Computed values

When Si (space group Fd-3m) (under [110] uniaxial compressive stress) is calculated with DFT (r2SCAN), the tensile modulus at low strain is 175 GPa.
When Ga₂O₃ (space group C2/m) (isostructural with β-Ga2O3, a > c > b, 104° between a and c, [100] tensile strain under uniaxial stress conditions) is calculated with DFT (r2SCAN), the tensile modulus at low strain is 166 GPa.
When PtAl₂ (space group Fm-3m) (cubic fluorite phase, [100] tensile loading, zero lateral and shear stresses) is calculated with DFT (r2SCAN), the tensile modulus at low strain is 100 GPa.
When NbN (space group Fm-3m) (in tension along [111], other stresses relaxed) is calculated with DFT (r2SCAN) (remark: in r2SCAN the structure is unstable, or nearly so, even before it's strained), the tensile modulus at low strain is 184 GPa.
We ran DFT (r2SCAN) on WSi₂ (space group I4/mmm) (C11b, tension ∥ [110], all other σij = 0) and found that its tensile modulus at low strain is 484 GPa.
When CoSi2 (space group Fm-3m) (fluorite-type structure, in tension along [221], other stresses relaxed) is calculated with DFT (r2SCAN), the tensile modulus at low strain is 242 GPa.
When MoSi2 (space group I4/mmm) (C11b structure, in tension along [111], other stresses relaxed) is calculated with DFT (r2SCAN), the tensile modulus at low strain is 500 GPa.
When Al₂O₃ (space group R-3c) (corundum lattice, stretched along [2-1-10] with full lateral and shear relaxation) is calculated with DFT (r2SCAN), the tensile modulus at low strain is 434 GPa.
When SiC (space group P63mc) (4H polytype, in compression along [2-1-10], other stresses relaxed) is calculated with DFT (r2SCAN), the tensile modulus at low strain is 503 GPa.
When Si₃N₄ (space group P6₃/m) (β-Si₃N₄-type phase, tensile loading in the [2-1-10] direction, all other stresses zero) is calculated with DFT (r2SCAN), the tensile modulus at low strain is 345 GPa.
When W (space group Im-3m) (under [110] uniaxial compressive stress) is calculated with DFT (r2SCAN), the tensile modulus at low strain is 417 GPa.
We ran DFT (r2SCAN) on C (space group Fd-3m) (in compression along [110], other stresses relaxed) and found that its tensile modulus at low strain is 1196 GPa.